- inverse spinel MgGa$_2$O$_4$ in Imma: r2SCAN shifted to the HSE06 gap real part of the refractive index for E ∥ a at 589 nm 1.84, refractive index n$_b$ at 589 nm 1.85, n$_c$(589 nm) 1.85 [observed: MgGa2O4 (spinel, Fd-3m): refractive index 1.88 (single crystal, at 600 nm, ellipsometry)]
- Bi$_7$Ta$_3$O$_{18}$ in P1: r2SCAN shifted to the HSE06 gap refractive index at 589 nm at 23° to the c axis 2.37, n (λ = 589 nm, E at 7° to b) 2.41, 589 nm refractive index along an indicatrix axis inclined at 27° to a 2.43
- Li2BaGeSeS3 in Cm: r2SCAN shifted to the HSE06 gap refractive index n$_b$ at 589 nm 2.25, 589 nm refractive index along an indicatrix axis inclined at 17° to a 2.25, refractive index at 589 nm at 57° to the c axis 2.29
- Sr2FePuO6 in P21/c: r2SCAN+U shifted to the HSE06 gap refractive index at 589 nm at 16° to the c axis 2.21, refractive index n$_b$ at 589 nm 2.22, 589 nm refractive index along an indicatrix axis inclined at 19° to a 2.23
- Ra$_2$Mn$_2$OSe$_2$F$_2$ in I4/mmm: r2SCAN shifted to the HSE06 gap ordinary index n$_o$ at 589 nm (E ⊥ c) 2.29, n$_c$(589 nm) 2.18
- Na$_2$PbNiF$_8$ in Cmmm: r2SCAN+U shifted to the HSE06 gap real part of the refractive index for E ∥ a at 589 nm 1.53, refractive index n$_b$ at 589 nm 1.49, n$_c$(589 nm) 1.59
- KNa$_4$FeO$_4$ in Pbca: r2SCAN+U shifted to the HSE06 gap real part of the refractive index for E ∥ a at 589 nm 1.74, refractive index n$_b$ at 589 nm 1.73, n$_c$(589 nm) 1.75
- Bi$_3$TaO$_7$ in P$\bar{1}$: r2SCAN shifted to the HSE06 gap + spin-orbit coupling 589 nm refractive index along an indicatrix axis inclined at 41° to a 2.48, refractive index at 589 nm at 43° to the c axis 2.51, n (λ = 589 nm, E at 27° to b) 2.53